Simulation summary

An isolated Ba solute atom in Nb2Ta4C5 in C2/m was studied in DFT-r2SCAN, where its heat of solution of Ba equals 6.05 eV, its heat of solution of Ba at saturation equals 6.05 eV and its change of volume by one atom of Ba equals 13.7 Å³.